First-principles data

HSE run on Ga3P2As (Cc) finished: unit-cell parameter a = 6.779 Å, b = 11.74 Å, c-axis lattice parameter = 6.777 Å, theoretical density = 4.518 g cm⁻³, nearest-neighbor distance averaged over all atoms = 2.379 Å, lattice angle β of the conventional cell = 109.4 degrees